compound & system & theory & remark & nuclear quadrupole coupling constant C_Q of ¹⁷O [MHz] \\
\hline
a-InGaZnO$_4$ (cooling rate 3 K/ps) & O atom (bonded to 3 In and 1 Zn at 1.97 to 2.45 Å), quenched structure 8, no defects & HSE06 on r2SCAN geometries & such values missed their lab check; a learned potential made the glass; the sign means little, as η is near 1 & 2.00 \\